DFT results

According to TASK, the point defect Pb_Ga in Cu2Ga2S3Te (space group C2, No. 5) (1 in 8) (remark: doubtful: the moment doesn't fit the electron count, so bands are partly filled on this k-mesh) has a computed largest gap near E_F of 1.412 eV and a computed E_gap (HOMO-LUMO) of 0.000 eV.